Computed values

Task: estimate the hybrid DFT (HSE06) result for ordered In0.8Ga0.2Sb (space group I-4m2).
Answer: theoretical smallest direct gap 0.251 eV
As measured, In0.8Ga0.2Sb (alloy, F-43m) has a band gap of 0.23 eV (polycrystal, 300 K, electrical and optical).

Q: What does revPBE give for the (010) surface of HfTiSi2 (space group P21/m) (5.6 Å film)?
A: The density of states within about 0.2 eV of the Fermi level is 0.503 states/eV per atom.

Q: What does SevenNet-0 (machine-learned potential) give for ordered Sn1.5GeSi0.5N4 (space group Pm)?
A: The shear modulus (Hill average) is 43.67 GPa, the Young's modulus (Hill average) is 118.3 GPa, the Poisson's ratio (Hill average) is 0.355 and the Vickers hardness (empirical estimate) is 6.594 GPa.

Task: estimate the DFT (PBE) result for Y2ScAl3N6 (space group C2/m).
Answer: hole mass (harmonic mean over directions) 0.457 m_e and highest zone-centre vibration of the computed cell 646.2 cm⁻¹

Task: estimate the r2SCAN+D3(BJ) result for WTaSSe3 (space group P3m1) (remark: doubtful).
Answer: density of states within about 0.4 eV of the Fermi level 0.358 states/eV per atom

Q: What does MACE-MPA-0 (machine-learned potential) give for ScBSO2 (space group Cc)?
A: The volume is 12.7 Å³/atom.

Q: What does PBE+D3 give for Ga2NAs (space group R3m)?
A: The density of states within about 0.2 eV of the Fermi level is 0.129 states/eV per atom.

Task: estimate the DFT (PBE) result for the (110) surface of 3C-SiC (space group F-43m) (13.9 Å film, hydrogen-capped).
Answer: electron affinity 3.39 eV